[rVV10] Sn4S3Se2Te3 in Pm, Cl substituting for Se (site 1 of 2), 1 in 4: average DOS within approximately ±0.4 eV of the Fermi level = 0.296 states/eV per atom
[PBEsol] TaNbTiN3 in P3: average DOS within approximately ±0.4 eV of the Fermi level = 0.250 states/eV per atom
[r2SCAN] In4Te3 in R-3m, neutral tellurium vacancy (V_Te) (site 2 of 2), simulation box of 28 atoms: average DOS within approximately ±0.4 eV of the Fermi level = 0.380 states/eV per atom
[PBE] Ruddlesden–Popper Sr2FeO3F (remark: doubtful): average DOS within approximately ±0.4 eV of the Fermi level = 0.281 states/eV per atom, spin polarization near the Fermi level = -61.37 %
[r2SCAN+rVV10] TaWSe4 in P-6m2: average DOS within approximately ±0.4 eV of the Fermi level = 0.350 states/eV per atom
[PBEsol] YTh3 in Pm-3m, neutral thorium-on-yttrium antisite defect (Th_Y), simulation box of 32 atoms: average DOS within approximately ±0.4 eV of the Fermi level = 1.571 states/eV per atom
[PBE] TaWCo6 in P-6m2, Ni substituting for Co (site 2 of 2), under +0.75% of biaxial strain in the (0001) plane, 8.33% Ni: average DOS within approximately ±0.4 eV of the Fermi level = 0.867 states/eV per atom
[PBEsol] SrZrNi4P4 in C2/m, neutral oxygen interstitial defect (O_i), simulation box of 30 atoms: average DOS within approximately ±0.4 eV of the Fermi level = 0.358 states/eV per atom
[PBE] B20 NiSi: average DOS within approximately ±0.4 eV of the Fermi level = 0.360 states/eV per atom
[PBEsol] TaNb5N6 in Cm, molybdenum at the niobium position (Mo_Nb) (site 1 of 5), sublattice concentration 1/15: average DOS within approximately ±0.4 eV of the Fermi level = 0.194 states/eV per atom
[PBE] Mg3Cu3As4 in P-43m, neutral magnesium self-interstitial (Mg_i), simulation box of 40 atoms: average DOS within approximately ±0.4 eV of the Fermi level = 0.422 states/eV per atom
[LDA] NbWTa2S6Se2 in Pm: average DOS within approximately ±0.4 eV of the Fermi level = 0.536 states/eV per atom
[PBEsol] Hf3ZrCN3 in Pmm2, neutral N vacancy (site 2 of 3), 32-atom cell: average DOS within approximately ±0.4 eV of the Fermi level = 0.296 states/eV per atom
[r2SCAN] WMoGeSi3 in P4mm: average DOS within approximately ±0.4 eV of the Fermi level = 0.122 states/eV per atom
[PBEsol] Nb6PbSi in Pm-3 (remark: doubtful: the average over energy may be far from the value at the Fermi level itself, and can even change the other way): average DOS within approximately ±0.4 eV of the Fermi level = 0.986 states/eV per atom
[optB88-vdW] Zr2S3Te in P3m1 (remark: doubtful): average DOS within approximately ±0.4 eV of the Fermi level = 0.207 states/eV per atom
[r2SCAN] TaWO4 in Cmmm, neutral tungsten vacancy (V_W), simulation box of 24 atoms: average DOS within approximately ±0.4 eV of the Fermi level = 0.259 states/eV per atom
[PBE] Hf4Ta2In5 in C2/c: average DOS within approximately ±0.4 eV of the Fermi level = 0.829 states/eV per atom, ΔH_mix relative to Ta6In5 (P63/mmc) and Hf6In5 (P63/mmc) = -27.95 meV per atom
[PBEsol] AgAu2 in Immm, gallium at the gold position (Ga_Au), 25% Ga doping: average DOS within approximately ±0.4 eV of the Fermi level = 0.289 states/eV per atom
[r2SCAN] Hf4ZrC5 in R-3m: average DOS within approximately ±0.4 eV of the Fermi level = 0.130 states/eV per atom
[r2SCAN] MoCrAl in I4mm (remark: doubtful): average DOS within approximately ±0.4 eV of the Fermi level = 0.715 states/eV per atom
[PBEsol] RuNiAl2 in Fm-3m, gallium at the aluminum position (Ga_Al), sublattice concentration 1/16: average DOS within approximately ±0.4 eV of the Fermi level = 0.366 states/eV per atom
[r2SCAN+D3(BJ)] alpha-SnO in P4/nmm, In substituting for Sn, 12.5% In: average DOS within approximately ±0.4 eV of the Fermi level = 0.104 states/eV per atom
[PBE] rocksalt NbC in Fm-3m (remark: doubtful): average DOS within approximately ±0.4 eV of the Fermi level = 0.372 states/eV per atom